formula, system, functional, remark, result
amorphous Si3N4 with 4.3 NH2 and 4.3 NH per nm², "reaction N-H* + Ru(tmm)(CO)3 → N-Ru(CO)3(tmm·H)* (Ru(tmm)(CO)3 = tricarbonyl(trimethylenemethane)ruthenium) at a full inhibitor layer of 2,2,6,6-tetramethyl-3,5-heptanedione (enol) (bound by Hthd + NH2* → C11H19O2* + NH3; 1.7 per nm²), less one molecule per cell,, 1.16 nm² cell", optB88-vdW//r2SCAN+rVV10, "not checked against measurements; from a constrained structure, not a true saddle; its edge-sharing tetrahedra may be unusually reactive; one patch of a glass that a learned potential made; the reference layer relaxed to a lower form; the slab has a lower form; the true top may be higher", "apparent activation energy relative to the separated reactants 0.13 eV; activation energy E_a referenced to the adsorbed state 1.09 eV; transition-state energy difference between the inhibited and uninhibited surfaces (inhibited − uninhibited, each at its best site) 0.00 eV"
clean W(110) surface, "reaction Hf(NMe2)4 → Hf(NMe2)3* + NMe2* (Hf(NMe2)4 = tetrakis(dimethylamido)hafnium) at a full inhibitor layer of 1-hexyne (bound by BuCCH → C6H9* + ½ H2; 5.4 per nm²), less one molecule per cell,, A = 1.48 nm² per cell", r2SCAN+rVV10, "not checked against measurements; from a constrained structure, not a true saddle", "apparent activation energy relative to the separated reactants 3.80 eV; activation energy E_a referenced to the adsorbed state 4.38 eV; transition-state energy difference between the inhibited and uninhibited surfaces (inhibited − uninhibited, each at its best site) 7.38 eV"
clean (001) surface of C54-TiSi₂, "reaction HfCl4 → HfCl3* + Cl* at a full inhibitor layer of trimethoxy(propyl)silane (bound by Si(nPr)(OMe)3 → SiC5H13O2* + CH3O*; 1.3 per nm²), A = 1.57 nm² per cell", optB88-vdW//r2SCAN+rVV10, "not checked against measurements; from a constrained structure, not a true saddle; the inhibitors move aside, over an unknown barrier; the slab has a lower form", "apparent activation energy relative to the separated reactants -2.61 eV; transition-state energy difference between the inhibited and uninhibited surfaces (inhibited − uninhibited, each at its best site) 0.61 eV"
amorphous Al₂O₃ with 7.2 OH/nm², "reaction O-[C4H12NSi]* + MoOCl4 → O-MoOCl3* + [C4H12NSi]Cl at a full inhibitor layer of bis(dimethylamino)dimethylsilane (bound by SiMe2(NMe2)2 + H* → SiC4H12N* + C2H7N; 1.8 per nm²), less one molecule per cell,, A = 1.11 nm² per cell", rev-vdW-DF2//r2SCAN+rVV10, not checked against measurements; an unconfirmed saddle; one patch of a glass that a learned potential made; other bonds change too; the slab has a lower form, apparent activation energy relative to the separated reactants -0.54 eV; activation energy E_a referenced to the adsorbed state 0.22 eV